Calculated properties

With HSE06, we obtain for Ga4AlSb5 in I-4m2 a calculated smallest direct gap of 0.937 eV. In the lab, Al0.2Ga0.8Sb (alloy, F-43m) shows a band gap of 0.94 eV (300 K, cast ingot, p-type 8.6e17 to 2.8e18 cm-3, optical).
Calculations on YNbO4 in P21/c with PBEsol yield a transverse speed of sound in a polycrystal of 4.016 km/s and an elastic Debye temperature of 568.3 K.
With PBEsol, we obtain for Ga2STe2 in Imm2 (at 4 GPa) a volume of 25 Å³ per atom.
Calculations on Nb3Mo2WRu3Ni3 in P-1 with vdW-DF2 (remark: doubtful: it includes the strain energy of another functional's geometry) yield a formation energy of 0.0 eV per atom.
Calculations on cubic WMn2 in Fd-3m, no. 227 with PBEsol yield a calculated band gap of 0.0 eV.
Calculations on tetragonal Ni2GaSi in P4/mmm, no. 123 with PBEsol yield a resistivity times mean free path, ρλ (mean over directions) of 11.76 10⁻¹⁶ Ω m², a resistivity times mean free path, ρλ (in the basal plane) of 10.14 10⁻¹⁶ Ω m², a resistivity times mean free path, ρλ (along c) of 17.28 10⁻¹⁶ Ω m², a Poisson's ratio (Hill average) of 0.370, a longitudinal speed of sound in a polycrystal of 5.583 km/s and a transverse speed of sound in a polycrystal of 2.538 km/s.
Calculations on rhombohedral BaIrNiCu in R3m, no. 160 with MACE-MPA-0 (machine-learned potential) yield a lowest optical phonon at the zone centre (negative if imaginary) of 43.61 cm⁻¹.
With PBEsol, we obtain for KIn3As2Te2 in P-4m2 (remark: without LO-TO splitting) a highest zone-center phonon frequency of 214 cm⁻¹.
With PET-OMAD-S (machine-learned potential), we obtain for hexagonal SrAl2Bi2 in P63/mmc, no. 194 a volume of 31 Å³ per atom.
Calculations on monoclinic RhAlCl6 in C2, no. 5 with rVV10 (remark: without LO-TO splitting) yield a highest zone-center phonon frequency of 357 cm⁻¹.
Calculations on orthorhombic Au3TaSe2Te2 in Cmm2, no. 35 (on the lattice of Ag3TaSe2Te2) with HSE06 yield a calculated band gap of 1.3 eV.
With PBEsol, we obtain for cubic Sn3InN in Pm-3m, no. 221 a density of states within about 0.2 eV of the Fermi level of 0.474 states/eV per atom.